Calculated properties

hybrid DFT (HSE06) predicts that near-interfacial O_i defect in an a-HfO₂/a-In₃GaZn₂O₈ stack (0.8 Å into the amorphous HfO2 from interface 2, bonded to 3 Hf + 1 Zn at charge 0, bonded to 3 Hf + 1 Zn at charge -2) (remark: one site in one model; a metastable level; this method missed its lab check) has a vertical CTL (-1 → -2) referenced to the VBM of a-In₃GaZn₂O₈ of 3.16 eV, a Franck-Condon relaxation energy in charge state -2 after the vertical transition from -1 of 1.56 eV, a vertical CTL (-2 → -1) referenced to the VBM of a-In₃GaZn₂O₈ of 0.48 eV, a Franck-Condon relaxation energy in charge state -1 after the vertical transition from -2 of 1.12 eV and a 1D configuration coordinate offset ΔQ, charge states -1/-2 of 5.2 amu^½ Å. hybrid DFT (HSE06) gives near-interfacial O_i defect in an a-Al₂O₃/a-In₃GaZn₂O₈ stack (1.3 Å into the amorphous Al2O3 from interface 1, bonded to 2 O at charge +2, bonded to 3 Al at charge -2) (remark: one site in one model; a metastable level; the defect moves or rebonds away from this site; its depth differs with its charge; this method missed its lab check; includes rebonding) a vertical CTL (-1 → -2) referenced to the VBM of a-In₃GaZn₂O₈ of 2.98 eV, a Franck-Condon relaxation energy in charge state -2 after the vertical transition from -1 of 1.62 eV and a 1D configuration coordinate offset ΔQ, charge states -1/-2 of 4.5 amu^½ Å.